Relaxed structures from a DFT study of the aqueous oxidation of the Si-Si bond of SiH(SiH3)F-SiH3 (a cluster model of silicon) by H2O2 with HF; 3 further explicit waters, its parts already together, multistep oxidation

They can include metastable forms and fragments. Learned potentials proposed many of the starting structures.

The reactants' complex (2 F, 16 H, 5 O and 3 Si atoms, singlet), relaxed in B3LYP-D4 in a continuum of water:
26
pbc="F F F"
F -0.555 0.915 -4.074
Si -0.344 0.759 -2.426
Si -0.18 -1.556 -2.053
Si -2.225 1.815 -1.487
O 1.444 0.554 0.515
O 0.066 0.683 0.142
F 0.324 -2.931 2.403
O 1.748 2.518 2.281
O 2.187 -1.935 1.249
O -1.306 -0.797 1.847
H 0.924 1.491 -2.204
H -0.41 -2.302 -3.321
H 1.166 -1.922 -1.54
H -1.199 -1.997 -1.066
H -2.787 0.999 -0.38
H -3.283 1.983 -2.521
H -1.876 3.159 -0.956
H 1.564 1.29 1.185
H -0.426 0.091 0.792
H 1.129 -2.534 1.903
H 1.087 2.471 2.99
H 1.599 3.382 1.864
H 2.366 -2.403 0.417
H 1.907 -1.019 0.98
H -0.817 -1.616 2.076
H -2.103 -1.1 1.385

The products' complex (2 F, 16 H, 5 O and 3 Si atoms, singlet), relaxed in B3LYP-D4 in a continuum of water:
26
pbc="F F F"
F 2.084 0.93 -2.298
Si 1.012 1.12 -0.938
Si -0.515 2.447 -2.137
Si 1.502 -1.759 -1.748
O -1.285 -1.581 0.476
O 0.727 -0.56 -0.882
F -0.068 1.338 0.503
O -0.31 -2.031 2.76
O -2.647 0.561 0.86
O 0.683 0.458 2.972
H 2.126 1.615 -0.096
H -1.902 1.925 -1.973
H -0.234 2.528 -3.597
H -0.517 3.842 -1.609
H 2.964 -1.727 -1.517
H 0.951 -3.029 -1.219
H 1.206 -1.668 -3.195
H -0.894 -1.826 1.414
H -0.521 -1.173 -0.045
H -1.831 1.089 0.723
H 0.395 -2.698 2.741
H 0.144 -1.158 2.92
H -1.943 -0.809 0.623
H -3.237 0.808 0.131
H 0.463 0.817 2.084
H 1.646 0.545 3.047

An intermediate (2 F, 16 H, 5 O and 3 Si atoms, singlet), relaxed in B3LYP-D4 in a continuum of water:
26
pbc="F F F"
F 1.722 -1.791 -2.685
Si 0.897 -1.468 -1.196
Si -0.546 0.094 -2.216
Si 2.817 -0.711 -0.067
O 0.314 -2.026 1.586
O -0.181 -1.168 0.531
F -2.586 -1.426 0.569
O -0.353 1.153 1.625
O 0.723 2.947 0.112
O -2.917 1.164 1.493
H 0.475 -2.881 -1.001
H -1.502 0.772 -1.304
H 0.283 1.146 -2.867
H -1.333 -0.575 -3.289
H 3.675 -1.844 0.383
H 3.646 0.11 -0.993
H 2.512 0.127 1.123
H 0.151 -2.921 1.231
H -0.191 0.235 1.201
H -1.566 -1.348 0.536
H 0.058 1.858 1.01
H -1.374 1.258 1.618
H 1.52 2.616 -0.333
H 0.137 3.235 -0.608
H -3.365 1.205 2.353
H -3.016 0.236 1.19

An intermediate (2 F, 16 H, 5 O and 3 Si atoms, singlet), relaxed in B3LYP-D4 in a continuum of water:
26
pbc="F F F"
F 3.109 2.237 0.84
Si 1.684 1.313 0.359
Si 0.719 1.625 2.484
Si 3.051 -0.58 -0.03
O -0.977 0.883 -0.436
O 0.296 0.171 -0.282
F -1.586 -2.285 -2.588
O -2.548 -0.518 1.045
O -0.811 -2.279 -0.329
O -1.628 0.382 -2.74
H 1.352 2.286 -0.715
H -0.596 0.953 2.681
H 1.636 1.095 3.535
H 0.523 3.072 2.793
H 3.998 -0.295 -1.146
H 3.878 -0.851 1.179
H 2.342 -1.843 -0.371
H -1.269 0.686 -1.485
H -1.254 -2.317 -1.591
H -1.636 0.376 0.17
H -2.41 -0.341 1.99
H -3.499 -0.39 0.889
H -1.567 -2.001 0.229
H -0.222 -1.479 -0.296
H -1.619 -0.605 -2.811
H -0.966 0.705 -3.374
